compound & system & functional & remark & free-energy change ΔG from reactants to products at 25 °C [kJ/mol] \\
\hline
SiH(NH$_{2}$)$_{2}$(SiH$_{3}$) + H$_{2}$O$_{2}$ → SiH(NH$_{2}$)$_{2}$(OSiH$_{3}$) + H$_{2}$O (in water) & undissociated molecules at 1 mol/L in pure water, no explicit solvent & r2SCAN-D4/SMD//B3LYP-D4 & checked against only a few measurements & -534.2 \\
the aqueous reaction H3PO4 + Ga(OH)2(NHGaF2(H2O))(H2O) → P(O)(OH)2(OGaF2(H2O)) + Ga(OH)2(NH2)(H2O) & undissociated molecules at 1 mol/L in pure water, no explicit solvent & DLPNO-CCSD(T)/CBS//B3LYP-D4 plus ωB97M-V/SMD solvation & checked against only a few measurements & -31.3 \\